Simulation summary

Within HSE06 on r²SCAN+rVV10 geometries, antipolar orthorhombic (Pbca) HfO2 with Se on 3.12% of the anion sites (stress-free, Hf32O62Se2 cell) (remark: not checked against measurements) is found to have a calculated energy gap (counting any defect levels) of 3.42 eV.

the reaction (CH3)2NNH2* → CH3N(CH2)NH2* + H* on Ru(0001) precovered with 5.9 CH3 per nm² (1.02 nm² cell) was studied in harmonic transition-state theory on optB88-vdW//rev-vdW-DF2 (remark: the same calculation in rev-vdW-DF2 missed its lab check on clean surfaces' barriers; any barrier to entering the layer is left out; may be too fast, as any rise to the separated fragments isn't counted), where its log₁₀ of the reaction probability per gas-surface collision at 300 °C, without blocking by the layer equals -0.7.

Within r²SCAN-D4//ωB97X-D3(BJ), the gas-phase reaction Pt(NH2)2F4 + NH3 → Pt(NH2)3F3 + HF (remark: the same calculation in ωB97M-V missed its lab check on activation energies; spin-contaminated; a species has a lower, rearranged form; part of the path wasn't followed, so the barrier may be higher) is found to have an activation enthalpy at 298 K relative to the separated reactants on the singlet surface of 44.0 kJ/mol.

Within PW6B95-D3(BJ)//ωB97X-D3(BJ), the post-reaction complex for the gas-phase ligand metathesis RuF5 + BCl3 → RuClF4 + BCl2F (quartet) (remark: not checked against measurements) is found to have a H_rel (298 K, separated reactants as zero) of -131.0 kJ/mol.

An ordered alloy with Se on 1 of 16 Ge sites in Ge (space group Fd-3m) (neutral Ge15Se cell of symmetry F-43m, in shear on (111) along [11-2], other stresses relaxed) was studied in r2SCAN, where its Ge–Ge distance for the most elongated Ge–Ge neighbor pair under 17.5% shear strain equals 2.512 Å, its Ge–Ge distance for the most elongated Ge–Ge neighbor pair under 21% shear strain equals 2.525 Å, its Ge–Ge distance for the most elongated Ge–Ge neighbor pair under 24.5% shear strain equals 2.535 Å, its Ge–Ge distance for the most elongated Ge–Ge neighbor pair under 28% shear strain equals 2.543 Å, its Ge–Ge distance for the most elongated Ge–Ge neighbor pair under 31.5% shear strain equals 2.552 Å and its Ge–Ge distance for the most elongated Ge–Ge neighbor pair under 35% shear strain equals 2.562 Å.

the initially clean α-Al2O3(0001) surface with 5.1 O atoms per nm² each replaced by 2 Br (1.37 nm² cell) was studied in r²SCAN+rVV10 (remark: a rebuilt layer, which a real surface needn't reach), where its change in vacuum level on surface modification, aligned to the potential in the slab interior equals 3.77 eV.

A Cl atom (in Cl3MoO; bonded to Mo) of the adsorbed product of the step MoOCl4 → MoOCl3* + Cl* on bare Pt(111) (coverage 0.94 per nm²) was studied in RPBE ΔSCF on r²SCAN+rVV10 geometries (remark: not checked against measurements; the program warned about the relaxation's electronic state; the product may have lower forms; a charge-transfer final state, so the main line may lie higher), where its Cl 2p3/2 binding energy shift relative to Cl bonded to Mo in gas-phase MoOCl4 (work function of the adsorbate-free surface added) equals -2.45 eV.

An H atom (neighbours In at 1.78 Å (which has 4 O); nearest O at 2.45 and 2.47 Å) at an O vacancy with one H 2.7 Å away (charge 0; as H on metal; the missing O was bonded to 2 In and 2 Zn; the metals nearest to the vacant site are In at 2.0 Å, Zn at 2.0 Å, In at 2.2 Å, Zn at 2.7 Å and Ga at 3.6 Å) in a-InGaZnO (In:Ga:Zn = 5:1:6) was studied in LAK on r²SCAN geometries (remark: not checked against measurements; a learned potential made the glass; this form is never the stable one in HSE06), where its Fermi contact term of the ¹H hyperfine interaction equals 60.4 MHz, its weakest principal hyperfine coupling to the hydrogen-1 nucleus equals 59.1 MHz, its ¹H hyperfine interaction along the principal axis of second-strongest coupling equals 59.5 MHz and its strongest principal hyperfine coupling to the hydrogen-1 nucleus equals 62.5 MHz.

A Ga atom (bonded to 4 O; 2.67 Å from the defect) at interstitial H (charge -1; as a hydroxyl; nearest metals Zn at 2.6 Å, Zn at 2.6 Å, Zn at 2.6 Å, Ga at 2.7 Å and Zn at 2.7 Å) in a-InGaZnO (In:Ga:Zn = 1:3:6) was studied in r2SCAN (remark: such values missed their lab check; a learned potential made the glass; metals trap two of the electrons, and in HSE06 such forms are almost never as stable as charge +1; includes a lasting rearrangement of the glass), where its ⁷¹Ga quadrupole coupling constant (C_Q) equals -17.2 MHz and its quadrupolar asymmetry parameter ηQ equals 0.56.

C2H5 adsorbed on Mo(110) precovered with 1.1 PhMe per nm² (1.75 nm² cell) was studied in r²SCAN+rVV10//rev-vdW-DF2 (remark: the same calculation in rev-vdW-DF2 missed its lab check on clean surfaces; the clean surface's cell may differ in width), where its shift in adsorption energy vs. the clean surface (positive if weaker) equals 0.12 eV.

Within r²SCAN+rVV10, (Be, Sb) co-doped rutile TiO2 with 1 Be and 2 Sb on Ti sites in 16 formula units (lowest arrangement found, stress-free, space group P1) (remark: not checked against measurements; the rutile cell is partly reconstructed; the rutile cell can't hold a distortion that may lower it) is found to have a largest deviation of O from its ideal lattice site of 0.27 Å.

Within r2SCAN, interfacial diffusion of S at the Cu(111)/α-Al2O3(0001) coincidence interface with Al termination (matched at 13:4 surface cells, rotated by 13.9°, Al2O3 strained by -4.2% and -4.2%) (remark: this method missed its lab check; an idealized interface; metastable, as the host can rebuild around the defect; the cell's two interfaces act on each other across the thin layer) is found to have a migration activation energy Em of interstitial(cy) S parallel to [-101] of 0.70 eV and a migration activation energy Em of interstitial(cy) S parallel to [1-21] of 0.70 eV.